First-principles data

- V$_{5}$Pd in C2/m, Cr-for-vanadium substitution (site 2 of 3), sublattice concentration 1/20: r²SCAN lattice constant a 4.364 Å, lattice constant b 12.26 Å, lattice constant c 2.995 Å, mean distance from the doped site to its 14 nearest neighbours 2.745 Å, change in volume per atom -0.552 %
- Mn6B2Si in Immm, neutral Si vacancy (12-fold site), 36-atom cell: r²SCAN density of states within about 0.4 eV of the Fermi level 0.704 states/eV per atom, spin polarisation near the Fermi level 23.00 %, net spin moment of the cell 39.95 μB, largest spin moment on one atom 2.173 μB
- Al$_{2}$Ga$_{6}$TeS$_{5}$Se$_{2}$ in Cm: rev-vdW-DF2 formation energy -0.67 eV/atom
- HfZr$_{2}$TiS$_{6}$O$_{2}$ in C2: r²SCAN volume 22.0 Å³/atom
- Ti$_{3}$Ge in Pm-3n, neutral Ti antisite on the Ge site, 32-site supercell, μ_Ge at the Ge-rich limit: PET-OMAD-S (machine-learned potential) formation energy 2.80 eV
- Ta$_{2}$BSe$_{2}$, free-standing 2D crystal: rVV10 density of states within about 0.4 eV of the Fermi level 0.342 states/eV per atom
- La2Ni3AgSi4 in P-4m2, neutral Si vacancy (site 2 of 3), 30-atom cell: HSE density of states within about 0.4 eV of the Fermi level 0.424 states/eV per atom
- TaNi7As2 in I4/mmm, (100) surface, 5.5 Å film: r²SCAN surface energy 1.86 J/m2
- Mg$_{3}$MnO$_{4}$ in Cmmm, neutral Mn vacancy, 32-atom supercell, elemental reference states: r²SCAN+rVV10 formation energy 2.07 eV
- Ag2CuTiS4 in I-42m: r²SCAN lattice constant a 5.455 Å, lattice constant c 11.38 Å
- Hg$_{3}$S$_{2}$Te in Cc: GGA-PBEsol calculated band gap 0.00 eV
- Y$_{2}$Cu$_{2}$Te in P-6m2, Mn-for-Cu substitution (site 2 of 2), doped with 25% manganese: TASK density of states within about 0.4 eV of the Fermi level 0.489 states/eV per atom, spin polarisation near the Fermi level -11.85 %, largest spin moment on one atom 3.983 μB
- K$_{2}$CdSnS$_{4}$ in I-4: LDA (remark: doubtful: it includes the strain energy of another functional's geometry) formation energy -0.90 eV/atom
- CsHf$_{2}$Br$_{9}$ in P2/c, S-for-Br substitution (site 2 of 5), sublattice concentration 1/36: r²SCAN net spin moment of the cell 1 μB, largest spin moment on one atom 0.618 μB
- Y$_{4}$Ag(101) in I4/mmm, 10.4 Å thin film: GGA-PBEsol density of states within about 0.2 eV of the Fermi level 1.485 states/eV per atom
- Mn2ZrWO8 in Cmmm, (010) surface, 7.0 Å film: HSE (remark: not the ground state) mean distance to the nearest neighbour 1.916 Å, distance between the film's outermost nuclei 6.106 Å, shortest distance between two atoms 1.801 Å